DFT results

A sulfur–sulfur defect pair (S_C–S_C) in 4H-SiC in No. 186 (4H polytype, charge +1, spin 1/2, on the hexagonal site of C and the quasi-cubic site of C, about Cs symmetry, nucleus: Si with 4 C at 1.88 to 1.89 Å, 2.73 Å from the atom with the most spin, mean of 2 alike) was studied in PBEsol on HSE06 geometries (remark: the isotropic part lacks core polarization), where its isotropic part of the ²⁹Si hyperfine tensor equals -23.8 MHz and its b(²⁹Si) (A∥ = a + 2b) equals -1.35 MHz.